With r2SCAN+rVV10, we obtain for the reaction RuO4 → RuO3* + O* at a full inhibitor layer of (dimethylamino)dimethyl(octyl)silane (bound by SiMe2(nOct)(NMe2) → SiC12H28N* + ½ H2; 1.3 per nm²) on clean copper (111) surface (in-plane cell area 1.48 nm²) a reacting Ru-O distance at the transition state of 2.54 Å, a reacting Ru-Cu distance at the transition state of 2.52 Å and a reacting O-Cu distance at the transition state of 1.87 Å.